Computed values

Task: estimate the OFR2 result for In₃SbTe₂ (IST) (C2/m, no. 12).
Answer: density of states within about 0.4 eV of the Fermi energy 0.310 states/eV per atom

Q: What does LDA give for NiAsTe (Pmn2₁, no. 31)?
A: The E_form is -0.26 eV/atom.

Q: What does vdW-DF-cx give for SrPt₆B₂ (P6/mmm, no. 191)?
A: The calculated band gap is 0.00 eV.

Q: What does rVV10 give for Li₃PO₄ (lithium phosphate) (P3̄m1, no. 164)?
A: The B_0 is 73 GPa.